Calculated properties

rhombohedral Sr2AuAl (space group R3m, No. 160), neutral missing Sr atom (VSr) (site 2 of 2), 52 atoms per supercell
functional: r2SCAN+SOC
DOS within ~0.4 eV of EF: 0.766 states/eV per atom